ordered Sn0.1875Ge0.0625Si0.75 (space group #8)
functional: DFT (r2SCAN)
density of states within about 0.4 eV of the Fermi energy: 0.098 states/eV per atom

Ti2Pt2Se5Te3 (space group P3m1)
functional: rVV10
density of states within about 0.4 eV of the Fermi energy: 0.545 states/eV per atom
spin polarization near E_F: 9.18 %
largest single-site spin moment (m_max): 0.195 μ_B

Ni3CuAl4 (space group #47), neutral nickel-on-copper antisite, cell size N_atoms = 32
functional: BEEF-vdW
density of states within about 0.4 eV of the Fermi energy: 0.352 states/eV per atom

SrLaGa2 (space group #2), neutral native gallium interstitial, cell size N_atoms = 32
functional: hybrid DFT (HSE06)
density of states within about 0.4 eV of the Fermi energy: 0.482 states/eV per atom

Mo2V2S3Te5 (space group P3m1), Sb substituting for Mo (site 1 of 2), 1 in 6
functional: rVV10
density of states within about 0.4 eV of the Fermi energy: 0.502 states/eV per atom
spin polarization near E_F: -7.93 %
net spin magnetization integrated over the cell: 5.136 μ_B
largest single-site spin moment (m_max): 0.973 μ_B

Sr4MoAlO8 (space group #65), neutral native aluminum interstitial, cell size N_atoms = 28
functional: hybrid DFT (HSE06)
density of states within about 0.4 eV of the Fermi energy: 0.058 states/eV per atom
spin polarization near E_F: 100 %
net spin magnetization integrated over the cell: 5 μ_B

TiCoSi (space group #62)
functional: OFR2
density of states within about 0.4 eV of the Fermi energy: 0.743 states/eV per atom

ScMn2Ga4 (space group #139)
functional: SCAN+rVV10
density of states within about 0.4 eV of the Fermi energy: 0.512 states/eV per atom
spin polarization near E_F: -13.13 %
largest single-site spin moment (m_max): 2.818 μ_B

Pd5AgSe (space group P4/mmm), Pt substituting for Pd (12-fold site), 1 in 20
functional: r2SCAN+rVV10
density of states within about 0.4 eV of the Fermi energy: 0.512 states/eV per atom

Sr2Pd6Ge3 (space group P31m), Zr substituting for Sr, 1 in 6
functional: DFT (PBEsol)
density of states within about 0.4 eV of the Fermi energy: 0.517 states/eV per atom

A15 Nb3Au, substitutional vanadium on the niobium site, with 8.33% vanadium
functional: DFT (r2SCAN)
density of states within about 0.4 eV of the Fermi energy: 1.044 states/eV per atom
spin polarization near E_F: 8.84 %
net spin magnetization integrated over the cell: 3.818 μ_B
largest single-site spin moment (m_max): 1.621 μ_B

FeCo6Al5 (space group #12), substitutional cadmium on the aluminum site (site 3 of 3), on 1 of 15 sublattice sites
functional: DFT (PBEsol)
density of states within about 0.4 eV of the Fermi energy: 0.526 states/eV per atom
spin polarization near E_F: 10.86 %
net spin magnetization integrated over the cell: 15.14 μ_B
largest single-site spin moment (m_max): 2.733 μ_B

La2NiGa10 (space group I4/mmm), neutral Ga vacancy (site 3 of 4), 26-atom cell
functional: mTASK
density of states within about 0.4 eV of the Fermi energy: 0.248 states/eV per atom

Hf5S3Se5Te2 (space group #156), substitutional iodine on the selenium site (site 2 of 5), on 1 of 15 sublattice sites
functional: r2SCAN+SOC
density of states within about 0.4 eV of the Fermi energy: 0.220 states/eV per atom

ZrNb5Mo10 (space group #74), middle one of the dopant pairs
functional: hybrid DFT (HSE06)
density of states within about 0.4 eV of the Fermi energy: 0.532 states/eV per atom

Mo2V2S5Se3 (space group #6), substitutional antimony on the vanadium site (next to 1 S and 5 Se), on 1 of 4 sublattice sites
functional: r2SCAN+rVV10
density of states within about 0.4 eV of the Fermi energy: 0.397 states/eV per atom
spin polarization near E_F: -2.60 %
largest single-site spin moment (m_max): 0.968 μ_B

Mg2Hf2Ti (space group I4/mmm), neutral Hf vacancy, 25-atom cell
functional: hybrid DFT (HSE06)
density of states within about 0.4 eV of the Fermi energy: 0.554 states/eV per atom

Hf2GaC (space group #194), substitutional indium on the gallium site, on 1 of 8 sublattice sites
functional: DFT (PBEsol)
density of states within about 0.4 eV of the Fermi energy: 0.312 states/eV per atom

HfSc5Au8 (space group #65)
functional: DFT (PBEsol)
remark: doubtful: the average over energy may be far from the value at the Fermi level itself, and can even change the other way
density of states within about 0.4 eV of the Fermi energy: 0.732 states/eV per atom

Au3Cu2Zn3 (space group #189)
functional: DFT (r2SCAN)
density of states within about 0.4 eV of the Fermi energy: 0.286 states/eV per atom

Li2WF6 (space group #162), neutral lithium vacancy, cell size N_atoms = 27
functional: DFT (PBEsol)
remark: doubtful: the average over energy may be far from the value at the Fermi level itself, and can even change the other way
density of states within about 0.4 eV of the Fermi energy: 0.931 states/eV per atom

La2Rh4Ga3Al (space group #21), substitutional mercury on the gallium site (5-fold site), on 1 of 9 sublattice sites
functional: WC
density of states within about 0.4 eV of the Fermi energy: 0.557 states/eV per atom

LaY4Al5 (space group P4/mmm)
functional: DFT-LDA
density of states within about 0.4 eV of the Fermi energy: 0.478 states/eV per atom

Ca6PdSb2 (space group #189), substitutional bismuth on the antimony site, on 1 of 6 sublattice sites
functional: DFT (PBEsol)
density of states within about 0.4 eV of the Fermi energy: 0.603 states/eV per atom

Pd3Te2 (space group #155), neutral palladium-on-tellurium antisite, cell size N_atoms = 35
functional: TM
density of states within about 0.4 eV of the Fermi energy: 0.510 states/eV per atom

ScFe4P2 (space group #136), substitutional ruthenium on the iron site, on 1 of 16 sublattice sites
functional: r2SCAN+rVV10
density of states within about 0.4 eV of the Fermi energy: 0.587 states/eV per atom
spin polarization near E_F: -22.48 %
net spin magnetization integrated over the cell: 35.92 μ_B
largest single-site spin moment (m_max): 2.684 μ_B

PdAl (space group P213), Ru substituting for Pd, 1 in 16
functional: DFT (PBEsol)
density of states within about 0.4 eV of the Fermi energy: 0.346 states/eV per atom

TaNbCu3Al3 (space group #99), substitutional lithium on the copper site (next to 2 Al, 6 Cu, 2 Nb and 2 Ta), on 1 of 12 sublattice sites
functional: DFT (r2SCAN)
density of states within about 0.4 eV of the Fermi energy: 0.527 states/eV per atom

NiAs-type TiS, substitutional oxygen on the sulfur site, on 1 of 18 sublattice sites
functional: DFT (PBEsol)
density of states within about 0.4 eV of the Fermi energy: 0.562 states/eV per atom

MnFe2Ni (space group #156), neutral nickel-on-iron antisite (next to 9 Fe and 3 Mn), cell size N_atoms = 36
functional: DFT (PBEsol)
density of states within about 0.4 eV of the Fermi energy: 1.333 states/eV per atom
spin polarization near E_F: -2.16 %
net spin magnetization integrated over the cell: 12.52 μ_B
largest single-site spin moment (m_max): 1.581 μ_B

Y2IrNi (space group #225), neutral yttrium vacancy, cell size N_atoms = 32
functional: DFT (PBEsol)
density of states within about 0.4 eV of the Fermi energy: 0.507 states/eV per atom

NbSi4C5 (space group #119), neutral carbon-on-silicon antisite (site 2 of 2), cell size N_atoms = 50
functional: hybrid DFT (HSE06)
density of states within about 0.4 eV of the Fermi energy: 0.177 states/eV per atom